{"compound": "the aqueous equilibrium [NbOF2(OH)(H2O)2] + HF ⇌ [NbOF3(H2O)2] + H2O", "method": "ωB97M-V/SMD//B3LYP-D4 with 12 explicit outer waters", "remark": "not checked against measurements, and ωB97M-V/SMD's mean absolute error on binding constants is 1.8 log units", "log K at 25 °C": 3.1, "standard-state reaction Gibbs free energy (25 °C) [kJ/mol]": -17.9}
{"compound": "metal-insulator-metal stack (monoclinic HfO2(001), TaN(001) electrodes)", "system": "Ta atom (bonded to 6 N at 2.17 to 2.38 Å and 1 Ta at 2.82 Å; 4.3 Å into the electrode from the electrode's outer plane) in a stack", "method": "r2SCAN meta-GGA", "remark": "one small model of the interface; the stack has a lower, rebuilt form", "Ta Bader charge (ground state) [e]": 1.72}
{"compound": "In-Ga-Zn oxide (amorphous, 2:1:1 metal atomic ratio)", "system": "O atom (bonded to 2 In and 1 Zn; 3.35 Å from the defect) at an O vacancy (charge 0; the missing O was bonded to 1 In, 1 Ga and 1 Zn; nearest metals Ga at 1.5 Å, In at 1.9 Å, Zn at 2.5 Å, Ga at 3.4 Å and Zn at 3.5 Å)", "method": "r2SCAN meta-GGA", "remark": "not checked against measurements; a learned potential made the glass; with the core hole its sign may differ", "initial-state oxygen 1s core-electron binding energy minus its mean value in the film without defects [eV]": -0.37, "initial-state O 1s core-level binding energy shift relative to the same atom in the defect-free structure [eV]": -0.26}
{"compound": "reaction RuCp(CO)* → Ru(CO)* + (Cp)* on Ru(0001)", "method": "rev-vdW-DF2", "remark": "close to its periodic image, so may depend on the cell's size; DFT didn't follow the whole path", "r(Ru···C) of the scissile bond in the transition structure [Å]": 3.37, "TS imaginary mode frequency with a frozen slab (absolute value) [cm^-1]": 75, "net atomic Bader charges summed over the adsorbate in the transition state [e]": -0.83, "zero-point energy contribution to the forward activation barrier [eV]": -0.09}
{"compound": "Si(001)-2x1:H", "system": "reaction AsH3(g) + H* → AsH2* + H2(g) (exchange with a surface group; the two bonds swap partners) at a surface Ge atom next to Si, lateral cell area of 2.36 nm²", "method": "HSE06-D3(BJ)//r2SCAN+rVV10", "remark": "not checked against measurements", "activation barrier relative to the adsorbed state [eV]": 1.95, "transition-state energy relative to the separated reactants [eV]": 1.66, "reverse activation energy from the adsorbed products [eV]": 2.32, "maximum uphill energy along the full pathway through desorption, from any state to any later one [eV]": 1.95}
{"compound": "zincblende boron arsenide", "system": "H-H pair (H_i–H_i), charge 0, C3v symmetry, atom: the defect's H nearest to As, with 1 As and 1 B as neighbours", "method": "r2SCAN meta-GGA", "remark": "the cell may be too small", "ω_E (stiffest axis, all other atoms clamped) [cm^-1]": 2138, "single-atom vibrational frequency along the axis of intermediate stiffness with all other atoms frozen [cm^-1]": 646, "ν̃_E (softest axis, all other atoms fixed) [cm^-1]": 645}
{"compound": "SiCl3I adsorbed on the Si-terminated NiSi2(111) surface", "method": "r2SCAN+rVV10//rev-vdW-DF2", "remark": "the same calculation in rev-vdW-DF2 missed its lab check", "adsorbate binding energy (negative = attractive) [eV]": -0.51, "E_f (vs. HCl(g), SiH4(g), HI(g), H2(g)) [eV]": -3.65}
{"compound": "reaction Al(hfac)(CH3)* → Al(CH3)* + hfac* on Rh(111)", "system": "hfac: hexafluoroacetylacetonate", "method": "optB88-vdW//rev-vdW-DF2", "remark": "the same calculation in rev-vdW-DF2 missed its lab check", "transition-state energy relative to the adsorbed reactant [eV]": 1.29}